| Compound | Space group | Method | Remark | Energy of mixing from ScTi5 and ScHf5 in the P-62m structure [meV/atom] |
|---|---|---|---|---|
| Ti4HfSc | P-6 | AM05 | doubtful: it includes the strain energy of another functional's geometry | 20.55 |